DFT results

RbTlAgBr6 (C2) | r2SCAN+rVV10 | formation energy -0.78 eV per atom
Cs2BiInCl6 (P21/c) | r2SCAN+rVV10 | formation energy -1.68 eV per atom